DFT results

Task: estimate the DFT-PBEsol result for ScAl<sub>4</sub>AgSe<sub>8</sub> [No. 160].
Answer: polycrystalline shear wave velocity 2.220 km s⁻¹ and Debye temperature derived from elastic moduli 264.4 K